First-principles data

- amorphous InGaZnO4 of low density (5.24 g/cm³), Ga atom (bonded to 4 O at 1.81 to 1.90 Å) (the higher in coupling of 2 such), defect-free, quenched sample 4: r2SCAN with semicore states (remark: such values missed their lab check; a learned potential made the glass; the sign means little, as η is near 1) NQCC C_Q for Ga-71 20.1 MHz
- SiO2 (amorphous, 4.1 surface OH per nm²), B atom (bonded to 3 O of the surface) of the adsorbed product of the step O-H* + (O)2BCl* → (O)3B* + HCl (earlier: BCl3 binds at O-H and loses Cl as HCl, then the grafted group loses Cl as HCl to another O-H), adsorbed at an areal density of 0.69/nm²: r2SCAN ΔSCF on r2SCAN+rVV10 geometries (remark: its lab check passed, but had no case like this; one small patch, and a learned potential made the glass; the surface is metastable, as it has a lower form; the product may have lower forms) B 1s BE (vs. E_vac of the adsorbate-free surface, one-point calibration to experiment) 199.06 eV